Calculated properties

- LiCu₃HfTe₄ (space group P4̄3m): r2SCAN+rVV10 theoretical energy gap 1.70 eV
- K₂Pt₂Zn (space group Ibam): PBE net magnetization 0.00 μB/atom
- V₂Co₃NiSi₂ (space group Pn3̄m): r2SCAN atomic volume 11.2 Å^3/atom
- TaOs2Zn (space group Fm-3m): PBE atomic volume 15.1 Å^3/atom